Computed values

Compound	Space group	System	Theory	Binding energy of an extra cobalt atom to the host lattice [eV]	Volume occupied by a single inserted Co atom [Å³]	Change in total magnetic moment of the cell on adding one Co atom [μB]
Ga8CuSc2	P4/mmm	interstitial Co atom (Co_i)	r2SCAN meta-GGA	0.50	5.6	0.00
AlGa2Pt2	P-3m1	interstitial Co atom (Co_i)	r2SCAN meta-GGA	-0.54	1.9	1.83